First-principles data

Co in Fm-3m, in tension along [111], other stresses relaxed by PBEsol (remark: past the first instability in PBEsol) -> length of the most stretched Co–Co bond at 12.5% tensile strain 2.647 Å, length of the most stretched Co–Co bond at 15% tensile strain 2.688 Å, length of the most stretched Co–Co bond at 17.5% tensile strain 2.729 Å, length of the most stretched Co–Co bond at 20% tensile strain 2.771 Å, length of the most stretched Co–Co bond at 22.5% tensile strain 2.813 Å, length of the most stretched Co–Co bond at 25% tensile strain 2.855 Å
CoAl in Pm-3m, in shear on (112) along [-1-11], other stresses relaxed by r2SCAN -> Co–Co distance for the most elongated Co–Co neighbor pair under 17.5% shear strain 3.129 Å, Co–Co distance for the most elongated Co–Co neighbor pair under 21% shear strain 3.194 Å, Co–Co distance for the most elongated Co–Co neighbor pair under 24.5% shear strain 3.259 Å, Co–Co distance for the most elongated Co–Co neighbor pair under 28% shear strain 3.324 Å, Co–Co distance for the most elongated Co–Co neighbor pair under 31.5% shear strain 3.385 Å, Co–Co distance for the most elongated Co–Co neighbor pair under 35% shear strain 3.441 Å